Calculated properties

With transition-state theory on r2SCAN+rVV10, we obtain for the reaction Si-CH3 + H2S → Si-SH + CH4 of one molecule with one Si-CH3 bond in hydrogenated amorphous silicon carbonitride (SiCN:H) with 39% H (modelled as Si36N22C28H54) (at one 1.85 Å bond picked as typical, with the attacked Si bonded to 1 H, 2 N and 1 C, and the leaving C to 3 H and 1 Si at angles of 110°, 111° and 111° to the bond) (remark: not checked against measurements; the glass is a bond-switching model; no tunnelling or back reaction) a decadic logarithm of the kinetic prefactor in s⁻¹ with the zero-point vibrational term at 25 °C of 11.3, a log10 of the first-order rate constant in s⁻¹ at 400 °C for a molecule adjacent to the bond of -7.7, a log10 of the reaction rate per bond in s⁻¹ at 400 °C, in equilibrium with the gas at 1 bar of -10.4, a decadic logarithm of the kinetic prefactor in s⁻¹ with the zero-point vibrational term at 400 °C of 11.1, a log10 of the first-order rate constant in s⁻¹ at 900 °C for a molecule adjacent to the bond of 0.3 and a log10 of the reaction rate per bond in s⁻¹ at 900 °C, in equilibrium with the gas at 1 bar of -3.4.
With scalar-relativistic PBE0, we obtain for an isolated system of one neutral magnesium atom and one neutral gallium atom (lowest electronic state found, relative to the separate atoms) (remark: not checked against measurements) an interaction energy at a separation of 1.1 Å of 39.83 eV, an interaction energy at a separation of 1.2 Å of 27.27 eV, an interaction energy at a separation of 1.3 Å of 19.20 eV, an interaction energy at a separation of 1.4 Å of 13.76 eV, an interaction energy at a separation of 1.5 Å of 9.928 eV and an interaction energy at a separation of 1.6 Å of 7.175 eV.
With r2SCAN, we obtain for the complex of an interstitial O atom and a substitutional P_Al defect in Al (aluminium) (space group Fm-3m, #225) (108-site supercell, 4.57 Å apart, sharing 1 host neighbour, O beside 4 Al) a change in total relaxation volume on association of the two defects of 0.7 Å^3, a max. displacement of a matrix atom of 0.20 Å, an O Bader charge of -1.86 e, a nearest O–Al separation of 1.86 Å, a P Bader charge of -1.90 e and a nearest P–Al separation of 2.62 Å.
Calculations on H adsorption on bare α-MoO3(010) (coverage 0.77 per nm²) with RPBE-D3//r2SCAN+rVV10 (remark: not checked against measurements) yield an E_ads (negative for stable adsorption) of -2.80 eV and a binding energy relative to ½ H2 (negative = more stable than ½ H2) of -0.51 eV.
Calculations on Ni(Me-amd)2 adsorbed on Ni-terminated δ-Ni2Si(100) (axes b < a < c) precovered with 6.4 CH3 per nm² (1.57 nm² cell, Me-amd: N,N'-dimethylacetamidinate) with rev-vdW-DF2 (remark: the surface itself rearranges; the layer rearranges into a higher form than its reference, and a lower one may exist) yield a sum of net atomic Bader charges over the adsorbate of -0.53 e, a ΔWF on adsorption of -0.69 eV and a highest harmonic vibrational frequency of the adsorbate of 3061 1/cm.
With r2SCAN + SOC + Boltzmann transport with a constant mean free path, we obtain for Zr5Sn3P (space group P63/mcm, #193) (r2SCAN structure) (remark: the same calculation in r2SCAN missed its lab check) a single-band carrier concentration at 295 K from the absolute value of the mean RH of 1.00 ×10²² cm⁻³ and a Hall mobility at 295 K divided by the mean free path in nm of 2.44 cm²/Vs.
Calculations on the Σ57 (445)[1-10] symmetric tilt grain boundary in fcc Cu with r2SCAN (remark: this method missed its lab check; a lower structure may exist) yield a grain boundary energy of 0.587 J/m² and an excess volume divided by interface area, δV of 0.03 Å.
With r2SCAN + one-dimensional multiphonon theory with HSE06 coupling, we obtain for the hydrogen–magnesium complex (H_i–Mg_Si) in quartz (silicon dioxide) (space group P3221, #154) (net spin 0 μB at charge +1 and 1 μB at charge 0, in a metastable form at charge 0) (remark: it has rearranged away from the named sites; one vibration describes it poorly; from an extrapolated curve; other routes probably dominate; such values missed their lab check badly, and real capture can be far faster) a direct MPE electron capture cross section at room temperature (initial charge +1) of 1.6e-15 cm².
With r2SCAN, we obtain for a Ga atom (bonded to 5 O at 1.88 to 2.17 Å) in Ga2O3 with an amorphous structure (defect-free, quenched sample 3) (remark: such values missed their lab check; a learned potential made the glass) a ⁷¹Ga quadrupolar coupling constant C_Q of 13.8 MHz and a quadrupolar asymmetry parameter ηQ of 0.07.
With r2SCAN+rVV10, we obtain for vacancy-compensated Ca-doped Pca2₁ HfO2, Ca on 3.12% of cation sites and vacancies on 1.56% of O sites ((001) film at 0% biaxial strain, one quasi-random Hf31CaO63 cell) a mean Born dynamical charge of Ca of 2.55 e, a mean Born dynamical charge of Hf of 5.17 e and a mean Born dynamical charge of O of -2.58 e.
Calculations on Zn(C2H5)2* → Zn(C2H5)* + C2H5* on Ir(111) precovered with 11.6 F atoms/nm² (1.03 nm² cell) with r2SCAN+rVV10//rev-vdW-DF2 (remark: the same calculation in rev-vdW-DF2 missed its lab check on clean surfaces' barriers; a reactant or product has no intact minimum; further bonds break past the saddle) yield a transition-state energy referenced to the vapour-phase reactant of -3.39 eV.
With r2SCAN+rVV10, we obtain for the P21/c monoclinic phase of HfO2 with Sc dopants on 9.38% of cation sites and P co-dopants on 9.38% (stress-free, one quasi-random Hf26Sc3P3O64 cell) a mean static dielectric constant at fixed strain of 16.8, a smallest principal component of the clamped static dielectric tensor of 14.8, an intermediate principal low-frequency dielectric constant at constant strain, ionic plus electronic of 16.1 and a largest eigenvalue of the static dielectric tensor at fixed strain of 19.6.
With RPBE + a Boltzmann size-effect model, we obtain for CaNi2Ge2 (space group I4/mmm) (averaged over orientations, single crystal with fully diffuse surfaces) (remark: not checked against measurements; its bulk resistivity comes from a calculation that missed its lab check) a resistivity of a 5 nm wide square wire at 295 K of 40.5 μΩ-cm, a resistivity of a 10 nm wide square wire at 295 K of 30.2 μΩ-cm, a resistivity of a 20 nm wide square wire at 295 K of 25.2 μΩ-cm and a resistivity of a 50 nm wide square wire at 295 K of 22.3 μΩ-cm.
With PBEsol, we obtain for cleavage through a sheet of Pd on Fe sites in the (110) plane of Fe (space group Im-3m) (4.55 Pd per nm² or 1 per 4 primitive cells of the plane, neutral cell, cut between atomic planes 1.97 Å apart) (remark: not checked against measurements) a relaxed work of separation W_sep (both surfaces combined) of 5.10 J/m².
Calculations on the gas-phase dissociation SiH(NMe2)3 → Si(NMe2)3 + H with PBE0-D3(BJ)//ωB97X-D3(BJ) (remark: not checked against measurements) yield a D_0 of 3.78 eV.
With RPBE//rev-vdW-DF2, we obtain for Ti(NH2)(HI)I/TiN(100) with mixed N/Ti termination (remark: the same calculation in rev-vdW-DF2 missed its lab check; some starts fell apart, so it may be short-lived) a formation energy ΔEf with respect to solid titanium and gaseous HI, NH3 and H2 of -1.95 eV.
Calculations on an N atom (bonded to 3 Si at 1.75 to 1.79 Å; 4.7 Å into the amorphous Si3N4 from the interface) in a stack of Si3N4 film on the GaN(1-100) substrate with r2SCAN ΔSCF on HSE06 geometries (remark: atoms' shifts narrowly missed their lab check; one small model of the interface; includes this model's interface dipole) yield a ΔEB(N 1s) referenced to the average line position inside the GaN of -0.11 eV.
Calculations on the reaction NH3 → NH2* + H* (dissociative adsorption) on bare amorphous InGaZnO4 (1.16 nm² cell) with r2SCAN+rVV10 (remark: one patch of a glass that a learned potential made) yield a calculated thin-slab Eg including surface states prior to reaction of 1.92 eV, a calculated gap between the highest occupied and lowest unoccupied levels of the thin slab at the transition state (surface states included) of 1.97 eV and a calculated thin-slab band gap including surface states with the products adsorbed of 1.96 eV.
Calculations on an isolated pair of neutral Sr and Lu atoms (lowest electronic state found, head-on collision, by centre-of-mass energy) with scalar-relativistic Hartree-Fock (remark: not checked against measurements) yield a distance of closest approach r0 at E = 1000 eV of 0.687 Å and a distance of closest approach r0 at E = 3000 eV of 0.508 Å.
Calculations on an O vacancy near the HfO2-on-Si(001) interface after H addition to the defect (0.3 Å into the amorphous HfO2 from interface 1, the upper (001) face of Si against HfO2) with HISS (remark: one site in one model; the passivant doesn't stay bonded at the defect; includes a wider rearrangement of the stack; its depth differs with its charge; the same calculation in HSE06 missed its lab check) yield a +3/+1 CTL with respect to the VBM of Si of 1.08 eV.
Calculations on the vacancy–boron complex (Va_Si–B_Si) in Si (elemental silicon) (net spin 1 μB at charge 0 and 2 μB at charge -1) with HSE06 (remark: the spin is unsure; the carrier changes its orbital on the way; from an extrapolated curve; such barriers missed their lab check, and real ones can be far lower) yield a classical e⁻ capture barrier (CCD curve crossing, q_initial = 0) of 0.02 eV.
Calculations on SiOH on (110)-oriented tetragonal MoSi2 with a mixed Mo/Si terminating layer with RPBE//rev-vdW-DF2 (remark: the same calculation in rev-vdW-DF2 missed its lab check) yield an E_f [H2O(g)/SiH4(g)/H2(g) reference] of -0.88 eV.
With CCSD(T)//ωB97X-D3(BJ), we obtain for the gas-phase dissociative electron attachment e⁻ + BH2Ph → BHPh + H⁻ (remark: not checked against measurements) a thermochemical threshold at 0 K of 3.78 eV.
With r2SCAN, we obtain for an isolated 3.13 nm thick (100) slab of RhAl (rhodium aluminide) (space group Pm-3m, #221) (21 atomic layers, both faces Al-terminated, 300 K, current along [011]) (remark: not checked against measurements; magnetic here, unlike the bulk, perhaps spuriously) a ballistic conductance per unit width for a Fermi level shift of -0.2 eV of 16.1 G₀/nm, a ballistic conductance per unit width for a Fermi level shift of -0.1 eV of 17.5 G₀/nm, a ballistic conductance per unit width for a Fermi level shift of +0.1 eV of 20.1 G₀/nm and a ballistic conductance per unit width for a Fermi level shift of +0.2 eV of 22.2 G₀/nm.
With r2SCAN, we obtain for an As dangling bond (backed by one As, one Ga and one In) with added Cl near the interface of Al2O3 on As-terminated In0.5Ga0.5As(001) (0.9 Å into the In0.5Ga0.5As from interface 1, the upper As-terminated (001) face of In0.5Ga0.5As against Al2O3) (remark: one site in one model; the site was built around H, so may be tight; a lower structure may be missing; the passivant doesn't stay bonded at the defect; the defect moves or rebonds away from this site; not checked against measurements) an energy released on binding a free Cl atom, with the defect in charge state -1 both before and after of 3.22 eV, a binding energy (BE) relative to gas-phase atomic Cl (EF − E_VBM = 0 in In0.5Ga0.5As, positive means bound) of 3.22 eV, a Cl binding energy Eb (free-atom reference, positive if bound, EF at In0.5Ga0.5As midgap) of 3.22 eV and an energy released on binding a free Cl atom with the Fermi level at the bottom of the In0.5Ga0.5As conduction band of 3.26 eV.
With r2SCAN+rVV10//rev-vdW-DF2, we obtain for V8C7 (space group P4332, #212) (remark: not checked against measurements) a ΔfG at T = 200 °C within the harmonic approximation of -0.657 eV atom⁻¹, a ΔfG at T = 300 °C within the harmonic approximation of -0.651 eV atom⁻¹ and a ΔfG at T = 400 °C within the harmonic approximation of -0.646 eV atom⁻¹.
With r2SCAN, we obtain for ZrCoP (space group Pnma, #62) (axes b < a < c) a lattice constant a of 6.317 Å, a unit cell dimension b of 3.685 Å and a cell parameter along the c axis of 7.107 Å.
With r2SCAN, we obtain for indium at the Σ9 (221)[1-10] symmetric tilt grain boundary in bcc molybdenum (substituting on the most open Mo site, one solute atom per 0.89 nm²) (remark: this method missed its lab check) a segregation energy relative to a substitutional site in bulk Mo (negative = favorable segregation) of -1.26 eV.
Calculations on the etch reaction LaCl3(s) + 2 iPrOH(g) → LaCl(OiPr)2(g) + 2 HCl(g) of bulk LaCl3 (space group P63/m) with ωB97M-V//r2SCAN+rVV10 (remark: only r2SCAN+rVV10 has a lab check's verdict) yield a ΔE_rxn per atom removed (overall reaction) of 4.79 eV.
Calculations on a copper substitutional on indium (Cu_In) in cubic indium sesquioxide (charge -1, spin 1/2, on the In site with 6 O at a mean 2.19 Å, about C2 symmetry, nucleus: Cu with 4 O at 1.99 to 2.17 Å, part of the defect and with the most spin) with r2SCAN on HSE06 geometries yield a Voronoi atomic spin population ρ of 0.676 electrons.
With DD-PBE0 on r2SCAN geometries, we obtain for an interstitial Ga solute atom in organically modified silicate glass (SiCOH) with two methyl groups to every three Si (charge +1, Fermi level at mid-gap, mean over cells' lowest sites) (remark: not checked against measurements; the glass is a bond-switching model) an incorporation energy relative to an isolated Ga atom of -1.80 eV.
Calculations on solute Cu atoms in V2N (divanadium nitride) (space group P-31m, #162) (rich limits set by the pure elements or spontaneous vacancies, ignoring other compounds) with optB86b-vdW on r2SCAN geometries (remark: not checked against measurements) yield an equilibrium Ea for interstitial diffusion from the ground-state site, V-rich of 3.04 eV and an equilibrium Ea for interstitial diffusion from the ground-state site, N-rich of 4.68 eV.